DFT results

## molybdenum [Im-3m], Cu_Mo + H_i defect complex, periodic simulation cell of 108 sites
r2SCAN meta-GGA results
distance between the copper and hydrogen atoms in the most energetically favorable arrangement found: 1.68 angstrom